{"formula": "Mg₅HgO₆", "sg": "Amm2, No. 38", "xc": "PET-MAD-S 1.6+D3(BJ) (machine-learned potential)", "lowest optical-branch frequency at the BZ center (negative for an imaginary mode) [cm-1]": 30.88}
{"formula": "ordered Sr₀.₅Ca₀.₅Bi₂O₄", "sg": "Cm, No. 8", "case": "+1.2% biaxial strain in the (100) plane", "xc": "PET-OMAD-S+D3(BJ) (machine-learned potential)", "lowest optical-branch frequency at the BZ center (negative for an imaginary mode) [cm-1]": 34.44}
{"formula": "BaZn₂O₃", "sg": "Immm, No. 71", "xc": "MACE-MPA-0 (machine-learned potential)", "lowest optical-branch frequency at the BZ center (negative for an imaginary mode) [cm-1]": 81.10}
{"formula": "ordered Cd₀.₇₅Hg₀.₂₅S₀.₅Se₀.₅", "sg": "R3m, No. 160", "xc": "SevenNet-0 (machine-learned potential)", "lowest optical-branch frequency at the BZ center (negative for an imaginary mode) [cm-1]": 25.70}